Crystal; Symmetry; Theory; Volume per atom [Å³ per atom]
MoSiN2S; P3m1; r2SCAN+rVV10; 12
tetragonal OsCrPb2O6; P4/mmm; r2SCAN+U; 12